DFT results

Crystal & Symmetry & Case & Theory & E(ε) − E(0) [meV per atom] & Uniaxial normal stress (compression negative) [GPa] \\
\hline
trigonal ordered W0.25Mo0.75N & P-3m1, trigonal & +1% [1-100] uniaxial strain & PET-MAD-S 1.6 (machine-learned potential) & 0.958 & 3.148 \\